Calculated properties

TiSiO4 (titanium orthosilicate) [Cmmm, orthorhombic]; PBEsol; harmonic mean of the directional hole effective masses: 1.791 m₀; Hill-averaged shear modulus GH: 149.7 GPa; Young's modulus (Voigt–Reuss–Hill average): 375.8 GPa; νH: 0.255; speed of sound (longitudinal, polycrystalline): 10.35 km/s
HfCoGe2Si2 [R3m, rhombohedral]; HSE06; atomic volume: 16.0 A^3/atom
Ti3NbZn2 [P4/mmm]; LDA (remark: doubtful: it includes the strain energy of another functional's geometry); E_form: -0.13 eV/atom
Li2HgBr2I2 [P1, triclinic]; PBEsol (remark: without LO-TO splitting); highest Γ-point phonon frequency: 346 cm^-1
TiPt2Al [Fm-3m], on the lattice of TiCu2Al; r2SCAN; lowest zone-centre optic mode frequency (negative when imaginary): 39.32 cm^-1
tungsten hafnium sulfide (WHf3S8) [P-6m2, hexagonal]; rVV10; E_form: -1.27 eV/atom
gallium indium phosphide (Ga5In3P8) [P3m1, trigonal]; AM05; calculated band gap: 0.68 eV
intermetallic SrCaPtCu [F-43m, cubic]; HISS+SOC; D(E) averaged from about 0.2 eV below to about 0.2 eV above EF: 0.423 states/eV per atom; mean carrier speed at the Fermi energy: 6.672 10⁵ m/s
Ge2Sn4SiC [Amm2, orthorhombic]; r2SCAN; calculated band gap: 0.00 eV
Sr2CuO2I [R-3m]; PBEsol; C33: 81.10 GPa; C44: 16.31 GPa; νH: 0.329; speed of sound (longitudinal, polycrystalline): 4.006 km/s; polycrystalline transverse sound velocity: 2.024 km/s; Debye temperature from elastic wave velocities: 236.4 K
intermetallic FeAu3 [I4/mmm, tetragonal]; HSE06; calculated band gap: 0.00 eV
TiPdNiIn [F-43m]; PBEsol; E_form: -0.46 eV/atom
fcc gold, ε_[001] = -3%, uniaxial; HISS; D(E) averaged from about 0.2 eV below to about 0.2 eV above EF: 0.220 states/eV per atom; mean carrier speed at the Fermi energy: 17.33 10⁵ m/s; energy difference ΔE with respect to the unstrained lattice: 2.365 meV atom⁻¹; σ (uniaxial, tension positive): -1.298 GPa
calcium nickel nitride (Ca2NiN2) [I4/mmm, tetragonal]; PBEsol+SOC; maximum atom-resolved spin moment: 0.921 μB; magnitude of the largest atomic orbital magnetic moment: 0.014 μB
PbLaAgSeTe2 [Cmcm, orthorhombic]; MACE-MPA-0 (machine-learned potential); atomic volume: 30.9 A^3/atom
intermetallic CuIn2 [P4/nmm, tetragonal]; r2SCAN; E_form: 0.05 eV/atom
strontium tin oxide (Sr3SnO4) [Amm2, orthorhombic]; vdW-DF2; E_form: -2.74 eV/atom
Hf3MoCN3 [Pm-3m, cubic]; MACE-MPA-0 (machine-learned potential); E_form: -1.24 eV/atom
rubidium strontium tantalum oxide (RbSr2TaO5) [Immm, orthorhombic]; mBEEF; E_form: -2.97 eV/atom
KLa2FeO6 [R-3]; PBEsol (remark: without LO-TO splitting); highest Γ-point phonon frequency: 651 cm^-1
alpha-germanium; PBEsol; D(E) averaged from about 0.2 eV below to about 0.2 eV above EF: 0.018 states/eV per atom; Hill-averaged shear modulus GH: 47.99 GPa; Young's modulus (Voigt–Reuss–Hill average): 116.4 GPa; C11: 114.7 GPa; C12: 43.96 GPa; C44: 58.87 GPa [experiment: shear modulus 53.82 GPa (cubic, 298 K), Young's modulus 131.1 GPa (298 K), C11 129 GPa (single crystal, 300 K), C12 48 GPa (diamond), C44 68.16 GPa]
lead copper oxide (PbCu2O3) [Cmmm, orthorhombic]; HSE12; atomic volume: 13.7 A^3/atom
copper scandium telluride (CuScTe2) [I-42d, tetragonal]; SCAN+rVV10; electron effective mass m*: 1.37 m₀
HfTi3Si2C6 [P3m1, trigonal], (0001) plane strained biaxially by +1.5%, remaining dimensions unchanged; r2SCAN (remark: doubtful); average high-frequency dielectric constant: 13.24; long-wavelength refractive index n∞ averaged over polarisation directions: 3.639
A15 tantalum; PBEsol; electron-phonon coupling strength λ: 0.639; mean free path of electrons at room temperature: 2.278 nm [experiment: Ta (Im-3m): electron–phonon coupling constant 0.7 (empirical, from tunnelling and Tc data)]
GeSi7 [Cm, monoclinic], (001) plane strained biaxially by -2.4%, remaining dimensions unchanged; GFN1-xTB (tight binding); energy difference ΔE with respect to the unstrained lattice: 16.99 meV atom⁻¹; average in-plane stress (tensile positive): -5.410 GPa
intermetallic Zr2RhZn [Fm-3m, cubic]; optPBE-vdW; D(E) averaged from about 0.2 eV below to about 0.2 eV above EF: 1.014 states/eV per atom; mean carrier speed at the Fermi energy: 3.235 10⁵ m/s
strontium palladium platinum germanide (Sr2PdPtGe6) [Amm2, orthorhombic]; MACE-MPA-0 (machine-learned potential); lowest zone-centre optic mode frequency (negative when imaginary): 64.66 cm^-1
In2Ga2AsSb3 [Pm, monoclinic]; LDA (remark: doubtful: it includes the strain energy of another functional's geometry); E_form: -0.09 eV/atom
Al2S3 [Cm]; rVV10; max. Γ phonon freq. (computed cell): 517.6 cm^-1
intermetallic CuAl7 [Fm-3m, cubic], fixed AgAl7 cell; rev-vdW-DF2 (remark: doubtful); D(E) averaged from about 0.2 eV below to about 0.2 eV above EF: 0.311 states/eV per atom
intermetallic Nb3Ir5 [Amm2, orthorhombic]; MACE-MPA-0 (machine-learned potential) (remark: without LO-TO splitting); highest Γ-point phonon frequency: 243 cm^-1